First-principles data

r2SCAN gives Ar trapped at a vacancy of Ti in orthorhombic Si2 Ti1 (Fddd, No. 70) (Ar coordinated by 4 Ti and 10 Si, one Si displaced from its lattice site onto the Ti sublattice) (remark: not checked against measurements; the small cell strains the interstitial, raising its energy) a binding energy of interstitial Ar to the vacancy (positive if they attract, without zero-point energy) of 2.97 eV and a binding energy of interstitial Ar to the vacancy (positive if they attract, with zero-point energy) of 2.97 eV.